Computed values

Compound & Space group & Method & Cell volume per atom [A^3/atom] \\
\hline
Ga2PAs & P3m1 & GFN1-xTB (tight binding) & 23.2 \\
Zr$_{3}$AuZn$_{2}$ & P4mm & LDA & 17.9 \\
Cs$_{2}$Li$_{3}$At$_{5}$ & C2/m & r2SCAN & 42.8 \\
ZrIr2In & P4/mmm & LAK & 17.8 \\